DFT results

Q: What does PBEsol give for rock-salt LaS?
A: The average linear CTE at 300 K from full quasi-harmonic PBEsol calculations is 9.7 ppm/°C and the proportion of the expansion from γ > 0 modes offset by γ < 0 modes at 300 K in PBEsol is 1 %.
In the lab, it shows a linear thermal expansion coefficient of 11.6 10⁻⁶/K (300 K).

Task: estimate the PBEsol, fully quasi-harmonic result for ZrTaN$_{2}$ (space group P6$_{3}$/mmc).
Answer: average linear CTE at 300 K from full quasi-harmonic PBEsol calculations 6.1 ppm/°C

Task: estimate the PBEsol result for ScMoB2 (space group Pnma).
Answer: average linear CTE at 300 K from full quasi-harmonic PBEsol calculations 6.1 ppm/°C and proportion of the expansion from γ > 0 modes offset by γ < 0 modes at 300 K in PBEsol 0.0 %

Q: What does PBEsol give for GdCo$_{12}$B$_{6}$ (space group R$\bar{3}$m)?
A: The average linear CTE at 300 K from full quasi-harmonic PBEsol calculations is 7.3 ppm/°C and the fraction of the positive expansion contribution compensated by NTE modes (mode Grüneisen parameter γ$_{i}$ < 0) at 300 K, calculated with PBEsol is 0.0 %.

Q: What does PBEsol give for La$_{3}$LuO (space group Pm$\bar{3}$m)?
A: The average linear CTE at 300 K from full quasi-harmonic PBEsol calculations is 11.2 ppm/°C, the fraction of the positive expansion contribution compensated by NTE modes (mode Grüneisen parameter γ$_{i}$ < 0) at 300 K, calculated with PBEsol is 0.0 % and the absolute value of the thermal pressure coefficient at 300 K (PBEsol) is 1.88 MPa/K.

Q: What does PBEsol give for Th$_{2}$CN (space group I4$_{1}$/amd)?
A: The average linear CTE at 300 K from full quasi-harmonic PBEsol calculations is 5.9 ppm/°C, the proportion of the expansion from γ > 0 modes offset by γ < 0 modes at 300 K in PBEsol is 2 % and the (∂P/∂T)_V (300–1000 K, PBEsol) is 2.97 MPa/K.

Task: estimate the PBEsol, fully quasi-harmonic result for rock-salt YAs (space group Fm-3m).
Answer: average linear CTE at 300 K from full quasi-harmonic PBEsol calculations 10.2 ppm/°C

Task: estimate the PBEsol result for Y$_{2}$CuAg$_{2}$ (space group I4/mmm).
Answer: average linear CTE at 300 K from full quasi-harmonic PBEsol calculations 15.6 ppm/°C, proportion of the expansion from γ > 0 modes offset by γ < 0 modes at 300 K in PBEsol 3 % and mismatch of mean α$_{L}$(300 K) with 21 × 10⁻⁶ K⁻¹ (DFT-PBEsol) 6.7 ppm/°C

Q: What does PBEsol, fully quasi-harmonic give for ZnAl$_{7}$ (space group Fm$\bar{3}$m)?
A: The average linear CTE at 300 K from full quasi-harmonic PBEsol calculations is 25.4 ppm/°C.

Q: What does PBEsol, fully quasi-harmonic give for Hf2BN (space group R-3m)?
A: The average linear CTE at 300 K from full quasi-harmonic PBEsol calculations is 5.8 ppm/°C.

Task: estimate the PBEsol result for LuB$_{4}$ (space group P4/mbm).
Answer: average linear CTE at 300 K from full quasi-harmonic PBEsol calculations 6.1 ppm/°C and fraction of the positive expansion contribution compensated by NTE modes (mode Grüneisen parameter γ$_{i}$ < 0) at 300 K, calculated with PBEsol 0.0 %

Q: What does PBEsol give for CuSi$_{2}$P$_{2}$ (space group I4$_{1}$/amd)?
A: The average linear CTE at 300 K from full quasi-harmonic PBEsol calculations is 3.4 ppm/°C and the proportion of the expansion from γ > 0 modes offset by γ < 0 modes at 300 K in PBEsol is 42 %.